Calculated properties

DFT-r2SCAN run on GaYN₂ (space group P4/mmm) finished: formation energy = -0.8 eV per atom
SCAN run on YRuBi (space group F-43m) finished: formation energy = -0.3 eV per atom